* Pd$_6$SeSn$_2$ in No. 189: r²SCAN electrons per atom (filled shells, Se 4p) 4.3, band centre from the Fermi level (filled shells, Se 4p) -5.28 eV
* CF$_{11}$NS$_3$Sb$_2$ in No. 2: r2SCAN+rVV10 electrons per atom (filled shells, Sb 5s) 0.6, band centre from the valence band top (filled shells, Sb 5s) -10.28 eV, electrons per atom (filled shells, Sb 5p) 0.8, band centre from the valence band top (filled shells, Sb 5p) -6.95 eV, electrons per atom (filled shells, C 2p) 2.1, band centre from the valence band top (filled shells, C 2p) -6.65 eV
* Ba$_2$SbSn$_8$ in No. 2: r²SCAN electrons per atom (filled shells, Ba 5p) 6.0, band centre from the Fermi level (filled shells, Ba 5p) -13.92 eV, electrons per atom (filled shells, Sn 5s) 1.6, band centre from the Fermi level (filled shells, Sn 5s) -6.92 eV, electrons per atom (filled shells, Sn 5p) 2.7, band centre from the Fermi level (filled shells, Sn 5p) -2.72 eV
* Cs$_3$H$_8$Hg$_2$Na in No. 164: r²SCAN electrons per atom (filled shells, Cs 5p) 6.0, band centre from the valence band top (filled shells, Cs 5p) -7.59 eV, electrons per atom (filled shells, Hg 5d) 9.9, band centre from the valence band top (filled shells, Hg 5d) -5.62 eV, electrons per atom (filled shells, H 1s) 1.5, band centre from the valence band top (filled shells, H 1s) -1.54 eV
* B$_2$NbTa in No. 38: r²SCAN electrons per atom (filled shells, Ta 5d) 3.9, band centre from the Fermi level (filled shells, Ta 5d) -3.32 eV, electrons per atom (filled shells, Nb 4d) 4.1, band centre from the Fermi level (filled shells, Nb 4d) -3.26 eV, electrons per atom (filled shells, B 2p) 2.5, band centre from the Fermi level (filled shells, B 2p) -4.63 eV
* O$_{43}$Sr$_{24}$Ta$_8$ in No. 1: r²SCAN electrons per atom (filled shells, Ta 5d) 2.4, band centre from the valence band top (filled shells, Ta 5d) -6.34 eV, electrons per atom (filled shells, O 2p) 5.1, band centre from the valence band top (filled shells, O 2p) -4.95 eV
* Fe$_2$O$_{13}$Ru$_2$Sr$_8$ in No. 12: r2SCAN+U electrons per atom (filled shells, Fe 3d) 5.7, band centre from the valence band top (filled shells, Fe 3d) -6.68 eV, electrons per atom (filled shells, Ru 4d) 6.6, band centre from the valence band top (filled shells, Ru 4d) -2.43 eV, electrons per atom (filled shells, O 2p) 5.2, band centre from the valence band top (filled shells, O 2p) -3.62 eV
* O$_6$SbScSr$_2$ in No. 12: r²SCAN electrons per atom (filled shells, O 2p) 5.2, band centre from the valence band top (filled shells, O 2p) -1.84 eV
* PdSr$_2$Zn$_2$ in No. 38: r²SCAN electrons per atom (filled shells, Pd 4d) 9.7, band centre from the Fermi level (filled shells, Pd 4d) -2.96 eV, electrons per atom (filled shells, Zn 3d) 10, band centre from the Fermi level (filled shells, Zn 3d) -7.37 eV
* K3Sc3NpS8 in R-3m: r2SCAN+rVV10 electrons per atom (filled shells, K 3p) 6.0, band centre from the valence band top (filled shells, K 3p) -13.61 eV, electrons per atom (filled shells, Sc 3d) 1.6, electrons per atom (filled shells, Np 6d) 2.4, electrons per atom (filled shells, Np 5f) 3.9, band centre from the valence band top (filled shells, Np 5f) -0.80 eV
* NbMnRuSi in F-43m: r²SCAN electrons per atom (filled shells, Si 3p) 2.9, band centre from the Fermi level (filled shells, Si 3p) -4.52 eV
* CrFO in No. 63: r2SCAN+U+rVV10 electrons per atom (filled shells, Cr 3d) 4.0, band centre from the valence band top (filled shells, Cr 3d) -2.62 eV, electrons per atom (filled shells, O 2p) 5.0, band centre from the valence band top (filled shells, O 2p) -4.07 eV, electrons per atom (filled shells, F 2p) 5.6, band centre from the valence band top (filled shells, F 2p) -4.74 eV
* double perovskite Ca$_2$FeO$_6$Ta: r2SCAN+U electrons per atom (filled shells, Fe 3d) 5.6, band centre from the valence band top (filled shells, Fe 3d) -5.53 eV, electrons per atom (filled shells, Ta 5d) 2.4, band centre from the valence band top (filled shells, Ta 5d) -3.71 eV, electrons per atom (filled shells, O 2p) 5.1, band centre from the valence band top (filled shells, O 2p) -2.24 eV
* Bi2FeGaO6 in Cm: r2SCAN+U electrons per atom (filled shells, Bi 6s) 1.8, band centre from the valence band top (filled shells, Bi 6s) -8.40 eV, electrons per atom (filled shells, Bi 6p) 1.3, band centre from the valence band top (filled shells, Bi 6p) -3.51 eV, electrons per atom (filled shells, Fe 3d) 5.7, band centre from the valence band top (filled shells, Fe 3d) -5.40 eV
* K2OsO2Br4 in I4/mmm: r2SCAN+rVV10 electrons per atom (filled shells, K 3p) 6.0, band centre from the valence band top (filled shells, K 3p) -12.40 eV, electrons per atom (filled shells, Os 5d) 5.6, band centre from the valence band top (filled shells, Os 5d) -4.00 eV, electrons per atom (filled shells, O 2p) 4.6, band centre from the valence band top (filled shells, O 2p) -3.16 eV
* Cu6FeSnS8 in F-43m: r²SCAN electrons per atom (filled shells, Sn 5p) 2.0, electrons per atom (filled shells, S 3p) 4.8, band centre from the Fermi level (filled shells, S 3p) -3.71 eV